Calculated properties

HISS run on near-interfacial oxygen vacancy in the Al2O3/Ge(001) system, in amorphous Al2O3, 0.4 Å from interface 1, where the upper (001) face of Ge meets Al2O3 (remark: one site in one model; shallow levels aren't counted) finished: q for all E_F within the Ge band gap = 0.00 e
r²SCAN run on complex of H with a Ge dangling bond (three Ge neighbors) in the vicinity of the Ge(001)/GeO2 interface, d_int = 1.5 Å (in Ge, from interface #2) (remark: one site in one model; shallow levels aren't counted; a lower structure may be missing) finished: q for all E_F within the Ge band gap = 0.00 e